## GePt4Si (Pmc2_1)
SevenNet-l3i5 (machine-learned potential) results
remark: without LO-TO splitting
highest zone-center phonon: 383 cm⁻¹

## GeNbSiW (Pmm2)
PBEsol results
volume: 15.7 Å³ per atom

## hcp Zn, +1% [0001] uniaxial strain
r²SCAN results
remark: without LO-TO splitting
highest zone-center phonon: 140 cm⁻¹
observed: unstrained Zn (hcp, P63/mmc): highest zone-centre phonon = 4.57 THz, or 152 cm⁻¹ (80 K, Γ3+ mode)

## Ge3PbSe4 (Pm), (001) in-plane biaxial strain of -1.5%
r2SCAN+rVV10 results
volume: 24.3 Å³ per atom

## BaHfO6SrZr (R-3m), +2% [1-100] uniaxial strain
HSE06@PBE results
calculated smallest direct gap: 5.160 eV

## C15 MgZn2
revPBE results
density of states within about 0.2 eV of the Fermi level: 0.233 states/eV per atom

## SSe2Zn3 (Cmcm)
HSE06 results
calculated band gap: 1.54 eV

## OPb6 (P-31c)
PBEsol results
calculated band gap: 0.00 eV

## Ta2VCN2 (Pm)
MACE-MPA-0 (machine-learned potential) results
volume: 10.9 Å³ per atom

## HgNiO4Pd2 (C2/m)
revTPSS results
remark: doubtful: it includes the strain energy of another functional's geometry
formation energy: -0.28 eV per atom

## B3Ca3LiMgN6 (R-3m), under biaxial strain of +3.6% in the (0001) plane, other dimensions fixed
HSE06 results
calculated smallest direct gap: 3.507 eV

## InGa3Al2P6 (Pm), +0.5% uniaxial strain along [010]
HSE06@PBE results
calculated band gap: 2.24 eV